Computed values

Calculations on KRbCdFCl3 [Imm2] with HSE06 (remark: doubtful) yield a m_h* (harmonic average over directions) of 1.705 m_0.
Calculations on Ti2AlN MAX phase (-1% uniaxial strain parallel to [1-100]) with PBEsol (remark: without LO-TO splitting) yield an ω_max(Γ) of 629 cm^-1.
Calculations on MoPd2 [I4/mmm] with optB88-vdW yield a computed E_gap of 0.0 eV.
With PBEsol, we obtain for V3In [Pm-3n] a volume of 15 A^3/atom.
With HSE06, we obtain for CaCu3B [P4mm] (cell parameters taken from CaPd3B) (remark: without LO-TO splitting) an ω_max(Γ) of 480 cm^-1.
Calculations on GaBP2 [P3m1] (+2% uniaxial strain along [1-100]) with HSE06 yield a computed E_gap of 1.0 eV.
With r2SCAN, we obtain for Ru2Ni [P-3m1] (+1.6% biaxial strain in the (0001) plane) (remark: doubtful) a ΔE vs. the undeformed cell of 12.32 meV per atom.
With LDA, we obtain for HfRuFeAl [F-43m] a DOS within ~0.2 eV of E_F of 1.048 states/eV per atom, a mean carrier speed at the Fermi energy of 2.462 10⁵ m/s, a spin polarization near the Fermi level of -49.52 % and a max. atomic spin moment m_s of 0.626 μB.
With r²SCAN+D3(BJ), we obtain for TaMo3Se7Te [P3m1] (pressurized to 3 GPa) a volumetric change of -5.396 %.
With r2SCAN, we obtain for germanium antimonide [Fm-3m] a DOS within ~0.2 eV of E_F of 0.453 states/eV per atom, a Drude plasma energy ħω_p averaged over directions of 10.86 eV and a ρ × λ (directional average) of 6.613 10⁻¹⁶ Ω m².
With HSE06, we obtain for SrHOBr [P6_3mc] a volume of 20 A^3/atom.
With HSE06, we obtain for Ag2BiAsO6 [C2] a formation energy per atom of -0.7 eV per atom.